| Formula | Space group | Case | Method | Remark | Conduction-band effective mass [m_e] | lab value |
|---|---|---|---|---|---|---|
| HgMg5SSe5 | R3, rhombohedral | - | DFT (r2SCAN) | - | 0.22 | - |
| IrPTe | Pmn21, orthorhombic | - | DFT (PBEsol) | doubtful: the gap is so narrow that the bands may be inverted | 0.47 | - |
| C30H36Br2N2O4 | P-1 | - | LAK | doubtful | 3.94 | - |
| VNO2F6 | Cmmm, orthorhombic | - | r2SCAN+D3(BJ) | doubtful | 7.82 | - |
| AlAsO4 | C2221 | - | hybrid DFT (HSE06) | - | 0.53 | - |
| InBiSe2 (indium bismuth selenide) | R3m, rhombohedral | +1% [1-100] uniaxial strain | rSCAN | - | 0.22 | - |
| SnZnS2 (tin zinc sulfide) | P63mc, hexagonal | - | r2SCAN+rVV10 | - | 0.48 | - |
| AgSrTeCl | P4/nmm, tetragonal | - | hybrid DFT (HSE06) | - | 0.23 | - |
| wurtzite AlP | P63mc | -0.75% biaxial strain in the (0001) plane | DFT (LDA) | - | 0.31 | - |
| BaSCl | C2/m | - | TASK | - | 1.32 | - |
| PbGe2F6 | C2/m, monoclinic | - | vdW-DF-cx | - | 0.74 | - |
| sulphur (S) | C2/c, monoclinic | sheared by +4.5% between the [010] and [001] axes | r2SCAN+D3(BJ) | doubtful | 0.48 | - |
| TeSe3O | P1, triclinic | +3% [010] uniaxial strain | DFT (PBEsol) | doubtful | 0.70 | - |
| 10H-zinc sulphide | - | - | DFT (PBEsol) | - | 0.17 | ZnS (hexagonal (C6v)): electron mass = 0.28 m_e (single crystal) |
| paraelectric thiourea (CH4N2S) | - | pressure: 6 GPa | r2SCAN+D3(BJ) | - | 1.18 | - |
| indium vanadate (InVO4) | I41/a, tetragonal | - | GLLB-SC | - | 1.25 | - |